Calculated properties

According to PET-OMat-S (machine-learned potential), orthorhombic Ni4InGaAl2 (Pmmm, no. 47) has a shear modulus (Hill average) of 50.18 GPa and a Young's modulus (Hill average) of 134.6 GPa.